At the HSE06 hybrid DFT level, the lanthanum niobium oxide LaNb₃O₆ [P6₃/mcm, hexagonal] shows a calculated Eg of 2.1 eV. According to r2SCAN meta-GGA, the cesium thallium telluride CsTlTe [Pnma, orthorhombic] has a density ρ of 5.84 g/cm³, an E_compound − E_competing phases of -51 meV/atom and an E_coh of 2.54 eV/atom. According to r2SCAN meta-GGA, Hf₈SrC₂N₈ [P2₁/m, monoclinic] has a V/N of 13 Å^3/atom. At the r2SCAN meta-GGA level, a (21̄1̄2) slab of niobium germanide Nb₁₀Ge₇ [P3̄1m, trigonal] shows a surface energy σ of 1.8 J/m^2. According to r2SCAN+rVV10, Ga₂MgLuSrSe₆F [P312, trigonal] has a magnetic moment per atom of 0.0 Bohr magnetons per atom. According to r2SCAN meta-GGA, a (101̄) slab of potassium sodium aluminum telluride KNa₃Al₄Te₆ [C2/m, monoclinic] has an IP of 4.5 eV. According to HSE06 hybrid DFT, Ca3Ga3Ge2TaO14 [P321] has a magnetic moment per atom of 0.0 Bohr magnetons per atom. At the r2SCAN meta-GGA level, Bi₂Ge₂O₇ [Fd3̄m, cubic] shows a density ρ of 8.55 g/cm³, an E_compound − E_competing phases of 99 meV/atom and an E_coh of 4.46 eV/atom.